Computed values

Crystal & Symmetry & Theory & Result \\
\hline
Mn(H2SO4)2(HSO4)2 & P21/c & r2SCAN+U+rVV10 & m_e* at 18° from a 0.53 m_0; b-axis electron effective mass 0.55 m_0; electron mass 18° off the ab-plane normal 0.57 m_0 \\
Rb3Ba2NpO6 & C2/m & r2SCAN shifted to the HSE06 gap & RI (λ = 589 nm, ⊥ ab plane) 1.82; refractive index n_a at 589 nm 1.86; refractive index for 589 nm light polarised parallel to the b-axis 1.88 \\
PtTi4N2 & Cmcm & r²SCAN & worst-axis ρ_0λ 26.2 ×10⁻¹⁶ Ω m² \\
CoGe13Si17P & Pm & r²SCAN & plasma energy ħω_p 1.46 eV; root-mean-square Fermi velocity 6.09 ×10⁵ m/s; ρ_0 × λ 147 ×10⁻¹⁶ Ω m²; minimum plasma frequency 0.02 eV; maximum Drude plasma frequency 2.15 eV; figure of merit ρλ along the optimal transport axis 69.2 ×10⁻¹⁶ Ω m² \\
Mn2VAl & P4/mmm & r²SCAN & n(Mn 3d) per atom summed over filled states 5.7; occupied Mn 3d band centre relative to E_F -2.85 eV; n(V 3d) per atom summed over filled states 3.9; occupied V 3d band centre relative to E_F -2.00 eV; n(Al 3p) per atom summed over filled states 2.7; occupied Al 3p band centre relative to E_F -3.53 eV \\
Sn2Te3 & Pnma & r2SCAN+rVV10 shifted to the HSE06 gap & static refractive index n(0) 4.85; electronic part of the relative permittivity (ε_el) 23.5; refractive index at 589 nm 5.07; optical birefringence (λ → ∞) 0.691; birefringence value (Δn) at λ = 589 nm 0.326; threshold energy for direct absorption of 1 per micrometer 0.64 eV \\
AmPuBa2O6 & Fm-3m & r²SCAN & density of states effective mass for electrons 12 m_0; effective density of states in the conduction band at 300 K 1e+21 per cm³; energy of the next same-spin conduction band above the lowest conduction band 0.00 eV; DOS effective mass m*_DOS (holes) 36 m_0; N_v at 300 K 5.4e+21 per cm³; ΔE to next VB (same spin) 0.24 eV \\
IrCuAgF6 & P42nm & r²SCAN & mean Bader atomic volume of silver 17.6 Å3; mean Bader atomic volume of copper 10.5 Å3; mean Bader atomic volume of iridium 13.9 Å3; mean Bader atomic volume of fluorine 13.2 Å3 \\